First-principles data

[HSE06+D3(BJ)] a regular Sn-Al bond with added 2 H near the interface of amorphous Al2O3 on SnO(001), 0.7 Å into the SnO from interface 1 (remark: one site in one model; the passivant doesn't stay bonded at the defect; the defect moves or rebonds away from this site; not checked against measurements): binding energy (positive if bound) relative to 2 separate atoms of interstitial H 5.3 Å into the SnO (Fermi level at the VBM of SnO) = 2.41 eV, binding energy (positive if bound) relative to 2 separate atoms of interstitial H 5.3 Å into the SnO (Fermi level at mid-gap of SnO) = 2.41 eV, binding energy (positive if bound) relative to 2 separate atoms of interstitial H 5.3 Å into the SnO (Fermi level at the CBM of SnO) = 2.41 eV